1. CrMo₃Ru₂ (space group R3̄m, no. 166), +1.2% (112̄0) biaxial strain: HISS mean density of states in a window of roughly ±0.2 eV centred on E_F 0.514 states/eV per atom, ΔE vs. the undeformed cell 6.365 meV atom⁻¹, mean in-plane stress σ_∥ (positive = tensile) 5.811 GPa
2. Ti₃IrRhIn₃ (space group P6̄, no. 174): BEEF-vdW (remark: doubtful: the average over energy may be far from the value at the Fermi level itself, and can even change the other way) mean density of states in a window of roughly ±0.2 eV centred on E_F 0.556 states/eV per atom
3. AgNb2B6 (space group P6/mmm): PBEsol mean density of states in a window of roughly ±0.2 eV centred on E_F 0.330 states/eV per atom, arithmetic mean of the Voigt and Reuss shear moduli 142.4 GPa, Young's modulus (Voigt–Reuss–Hill average) 360.8 GPa, second-order elastic constant C11 511.7 GPa, second-order elastic constant C12 145.8 GPa, second-order elastic constant C13 153.6 GPa
4. TaNb2TiN4 (space group P3m1), on the lattice of TaNb2VN4: PBEsol mean density of states in a window of roughly ±0.2 eV centred on E_F 0.331 states/eV per atom
5. Ta₄Au (space group I4/m, no. 87), -1% (110) biaxial strain: HISS mean density of states in a window of roughly ±0.2 eV centred on E_F 0.645 states/eV per atom, ΔE vs. the undeformed cell 2.824 meV atom⁻¹, mean in-plane stress σ_∥ (positive = tensile) -2.680 GPa
6. Sr₂IrGa (space group R3m, no. 160): r²SCAN+SOC mean density of states in a window of roughly ±0.2 eV centred on E_F 0.658 states/eV per atom
7. WMo₂ (space group P1̄, no. 2), +3% (010) biaxial strain: HISS mean density of states in a window of roughly ±0.2 eV centred on E_F 0.361 states/eV per atom, ΔE vs. the undeformed cell 46.63 meV atom⁻¹, mean in-plane stress σ_∥ (positive = tensile) 15.43 GPa
8. SrCd₂PtPb (space group I4mm, no. 107), fixed SrMg₂PtPb cell: BEEF-vdW mean density of states in a window of roughly ±0.2 eV centred on E_F 0.526 states/eV per atom
9. TaWNb₂P₄ (space group Fmm2, no. 42): MS0 mean density of states in a window of roughly ±0.2 eV centred on E_F 0.300 states/eV per atom
10. La₂B₃C (space group Imm2, no. 44): AM05 mean density of states in a window of roughly ±0.2 eV centred on E_F 0.376 states/eV per atom
11. Co2In2Ge (space group P-3m1): TPSS mean density of states in a window of roughly ±0.2 eV centred on E_F 0.730 states/eV per atom
12. Lu2SiSe (space group P4/mmm): PBEsol mean density of states in a window of roughly ±0.2 eV centred on E_F 0.201 states/eV per atom, Fermi-surface average of v_F 5.947 10⁵ m/s, arithmetic mean of the Voigt and Reuss shear moduli 49.77 GPa, Young's modulus (Voigt–Reuss–Hill average) 124.2 GPa, second-order elastic constant C11 134.8 GPa, second-order elastic constant C12 89.21 GPa